Computed values

Within PBEsol on HSE06 geometries, Ta on Hf's site next to Y on Hf's site in HfO2 in Pca21 (charge +1, spin 1/2, about C1 symmetry, nucleus: Y with 8 O at 2.18 to 3.04 Å, part of the defect, 2.37 Å from the atom with the most spin) (remark: the electron may be partly the host's own) is found to have a local spin population from Voronoi analysis of -0.002 electrons.

Cd_Si in 4H-silicon carbide in P63mc (4H polytype, charge 0, spin 1, on the hexagonal site of Si, about Cs symmetry, nucleus: Cd with 4 C at 2.11 to 2.20 Å, part of the defect, 2.18 Å from the atom with the most spin) was studied in hybrid DFT (HSE06), where its local spin population from Voronoi analysis equals 0.154 electrons, its net s-electron spin within the atom's projector augmented-wave sphere equals -0.021 electrons, its p-orbital spin population in the atom's PAW sphere equals 0.135 electrons, its d-projected spin magnetization within the atom's PAW sphere equals 0.066 electrons and its f-projected spin magnetization within the atom's PAW sphere equals 0.006 electrons.